First-principles data

Compound; Symmetry; System; Theory; Result
Ruddlesden–Popper KLaTiO4; -; ε_biax = -1.6% in the (001) plane; DFT-PBEsol; electron effective mass 0.80 m_e
BaSrHf2O6; Pmm2, no. 25; under 3 GPa; HSE06@PBE; calculated band gap 5.50 eV